Computed values

r2SCAN predicts that a free-standing [21̄1̄0] NW (diameter 0.43 nm) of tungsten carbide WC [P6̄m2] (4-atom W₂C₂ repeat unit, competing spin configuration, largest moment 0.12 μB, sum of moments 0.22 μB) (remark: partly reconstructed from the ideal cut) has an energy per 4-atom cell relative to the nonmagnetic state of 0.011 eV.